Formula & Symmetry & Case & Functional & Work function [eV] & measured \\
\hline
trigonal GeSi₃C₃Sn & P3m1 & (11-20) surface plane, 6.8 Å film & PBE & 4.49 & - \\
tetragonal RuNiAl₃ & I4mm & (100) surface plane, 7.6 Å film & PBEsol & 4.16 & - \\
tetragonal mercury telluride & I-4m2 & (100) surface plane, 8.8 Å film & r²SCAN+rVV10 & 4.77 & HgTe (F-43m): work function = 5.9 eV \\
AuAg₃ & - & (0001) film, about 9 Å thick & WC & 4.72 & - \\
TiNiSi2 & Pmn21 & (100) surface, 3.8 Å film & PBEsol & 4.69 & - \\
zirconium pentatelluride & - & neutral Zr vacancy (V_Zr) in a sheet, 36-atom cell & PBEsol & 4.83 & - \\
full-Heusler MnCo₂Si & - & (110) surface plane, 7.9 Å film & r²SCAN+rVV10 & 4.70 & - \\
cubic copper & Fm-3m & (111) surface plane, 10.3 Å film & PBE & 4.81 & work function = 4.76 eV ((111) face, photoelectric) \\